According to r²SCAN, Mn2CoGe (space group Imm2, orthorhombic) has a density of 7.65 g/cm³, a cohesive energy of 3.90 eV/atom and a states at Fermi level of 0.561 per eV per atom.
At the r2SCAN+rVV10 level, Na4MgWO6 (space group C2/c, monoclinic) shows a density of 4.94 g/cm³, an energy above competing phases of 12 meV/atom and a cohesive energy of 4.98 eV/atom.
At the r²SCAN level, RhVO4 (space group Cmmm) shows a density of 6.01 g/cm³, an energy above competing phases of 60 meV/atom, a cohesive energy of 5.38 eV/atom and a states at Fermi level of 0.39 per eV per atom.
According to r²SCAN, Ba2WP3 (space group P-1, triclinic) has a density of 5.20 g/cm³ and a cohesive energy of 4.73 eV/atom.